DFT results

1. amorphous InGaZnO$_{4}$ surface with 6.9 OH groups per square nanometer, reaction O-H* + SiH2I2 → O-SiH2I* + HI (first ligand exchange), periodic cell with a 1.16 nm² cross section: r2SCAN+rVV10 (remark: not checked against measurements; one patch of a glass that a learned potential made) adsorption energy prior to reaction (negative values indicate binding) -1.12 eV, E(separated products) − E(separated reactants) -0.72 eV, ΔE (separated reactants → adsorbed products, before desorption) -1.25 eV, desorption energy of the gaseous byproduct 0.53 eV
2. fluorinated monoclinic ZrO2(-111), with 18.0 F per nm², ligand transfer F* + HCOOH → HCOO* + HF, which hands HCOO to a top Zr atom (originally bonded to 5 F and 3 O), 1.33 nm² cell: rev-vdW-DF2//r2SCAN+rVV10 (remark: not checked against measurements; the starting site has a lower form; the surface is metastable, as it has a lower form) pre-reaction adsorption energy, negative for a bound state -1.02 eV, reaction energy before product desorption, relative to the separated reactants -0.19 eV, reaction energy ΔE = E(separated products) − E(separated reactants), lowest-energy surface structure found -0.34 eV
3. H/Ge(001)-(2×1), reaction GaCH3(g) + H* → GaH(CH3)* (insertion in a surface bond) at a surface Sn atom next to Ge, 2.56 nm² slab cell: HSE06-D3(BJ)//r2SCAN+rVV10 (remark: not checked against measurements) adsorption energy prior to reaction, negative for binding -0.59 eV, reaction energy relative to the separated reactants -1.68 eV
4. NH-terminated TiN(111) with NH at every N site of the next layer, reaction N-H* + BCl3 → N-BCl2* + HCl (first ligand exchange), 0.93 nm² slab cell: RPBE//r2SCAN+rVV10 (remark: not checked against measurements; that state lies past the path's highest saddle) adsorption energy prior to reaction, negative for binding 0.16 eV
5. pristine amorphous HfO$_{2}$ surface, ligand transfer O* + Htfac → O-H* + tfac* (tfac = trifluoroacetylacetonate), which hands tfac to a top Hf atom (originally bonded to 5 O), lateral cell area of 1.19 nm²: r2SCAN+rVV10 (remark: not checked against measurements; one patch of a glass that a learned potential made) pre-reaction adsorption energy, negative for a bound state -1.78 eV, reaction energy from the separated reactants to the product -3.22 eV
6. amorphous-phase SiO$_{2}$, θ(F) = 4.1 nm⁻², ligand transfer F* + Zn(CH3)2 → CH3* + ZnF(CH3), which hands CH3 to a top Si atom (originally bonded to 3 O and 1 F), lateral cell area of 1.45 nm²: r2SCAN+rVV10 (remark: not checked against measurements; one patch of a glass that a learned potential made; the surface is metastable, as it has a lower form) pre-reaction adsorption energy, negative for a bound state -0.42 eV, E$_{rxn}$, isolated reactants to isolated products 0.30 eV, reaction energy before product desorption, relative to the separated reactants -0.20 eV, desorption energy of the product molecule 0.50 eV
7. β-Si3N4(0001) with 6.0 F and 6.0 NH per nm², ligand transfer F* + Hhfac → hfac* + HF, which hands hfac to a top Si atom (originally bonded to 3 N and 1 F), 1.50 nm² cell: rev-vdW-DF2//r2SCAN+rVV10 (remark: not checked against measurements) pre-reaction adsorption energy, negative for a bound state -0.46 eV, reaction energy before product desorption, relative to the separated reactants 0.51 eV, reaction energy ΔE = E(separated products) − E(separated reactants), lowest-energy surface structure found 0.70 eV
8. (100) germanium with a 2×1 dimer reconstruction and every dimer atom singly H-terminated, etch step (*Ge)2(*GeH)GeBr + HF(g) → (*Ge)2GeBrF + *GeH2 (HF breaking the Ge-Ge dimer bond), periodic slab with a lateral area of 1.28 nm²: RPBE//r2SCAN+rVV10 (remark: not checked against measurements) pre-reaction adsorption energy (negative = favorable) -0.09 eV, reaction energy from separated reactants to product 0.16 eV
9. (100) surface of Si$_{0.5}$Ge$_{0.5}$ in the 2×1 reconstruction with one H at each end of every dimer, etch step (*Ge)2(*SiH)Ge• + CH2F2(g) → (*Ge)2(*SiH)GeF + CH2F(g) (the dangling bond taking F from CH2F2), periodic slab with a lateral area of 1.22 nm²: RPBE//r2SCAN+rVV10 (remark: not checked against measurements; one random arrangement of the alloy) pre-reaction adsorption energy (negative = favorable) 0.17 eV, E(separated products) − E(separated reactants) 0.42 eV, energy of the adsorbed products relative to the separated reactants 0.57 eV, desorption energy E$_{des}$ of the volatile product -0.16 eV
10. clean GaSb(110), etch step CH2F2(g) → CH2F (on 1 Sb) + F (on 1 Ga) (CH2F2 breaking its C-F bond), periodic slab with a lateral area of 1.58 nm²: HSE06-D3(BJ)//r2SCAN+rVV10 (remark: not checked against measurements) pre-reaction adsorption energy (negative = favorable) -0.30 eV, reaction energy from separated reactants to product -0.69 eV
11. 4H-SiC(0001), with one H on each top Si atom, etch step (*C)3Si(OH) + H2O(g) → (*C)2Si(OH)2 + *CH (H2O breaking the Si-C back bond), 0.98 nm² cell: RPBE//r2SCAN+rVV10 (remark: not checked against measurements; on the hexagonally stacked one of this polytype's two terraces) pre-reaction adsorption energy (negative = favorable) -0.14 eV, reaction energy from separated reactants to product 2.03 eV
12. clean GaAs (110), reaction Bi(CH3)3(g) → Bi(CH3)2* + CH3* (dissociative adsorption; Bi(CH3)2 goes to the As atom and CH3 to the Ga atom) at two bonded surface atoms (bare Ga and bare As), 1.35 nm² slab cell: r2SCAN+rVV10 (remark: not checked against measurements) adsorption energy prior to reaction, negative for binding -0.91 eV, reaction energy relative to the separated reactants -1.60 eV
13. pristine MgO(100) surface, reaction TiCl4 → TiCl3* + Cl* (dissociative adsorption), 1.41 nm² slab cell: rev-vdW-DF2//r2SCAN+rVV10 (remark: not checked against measurements) adsorption energy prior to reaction, negative for binding -1.89 eV, E$_{rxn}$ at the most stable site found (product vs. separated reactants) -0.16 eV
14. Si(100)-(2×1) surface with one NH$_{2}$ and one H per dimer (all NH$_{2}$ on the same side of the dimer row), etch step (*Si)2(*SiH)Si(NH2) + HCl(g) → (*Si)2SiCl(NH2) + *SiH2 (HCl breaking the Si-Si dimer bond), periodic slab with a lateral area of 1.18 nm²: rev-vdW-DF2//r2SCAN+rVV10 (remark: not checked against measurements; a proton is already shared or passed in the adsorbed state) pre-reaction adsorption energy (negative = favorable) -0.95 eV
15. fluorinated wurtzite ZnO(0001) at a bridging F density of 5.6 per square nanometre, etch step *ZnF + HF(g) → *ZnF-F + H (on 1 O), where F is shared with Zn and Zn (HF splitting its H-F bond), initial-state d(Zn–O) = 1.93, 1.93, 1.94 Å, d(Zn–F) = 2.07 Å, 1.08 nm² surface cell: r2SCAN+rVV10 (remark: not checked against measurements; the polar slab has an unscreened field) pre-reaction adsorption energy (negative = favorable) -1.02 eV, reaction energy from separated reactants to product -0.38 eV
16. bare β-Ga$_{2}$O$_{3}$(010), reaction NH3 → NH2* + H* (dissociative adsorption), 1.37 nm² slab cell: HSE06-D3(BJ)//r2SCAN+rVV10 (remark: not checked against measurements) adsorption energy prior to reaction, negative for binding -1.95 eV, reaction energy relative to the separated reactants -2.53 eV, E$_{rxn}$ at the most stable site found (product vs. separated reactants) -2.85 eV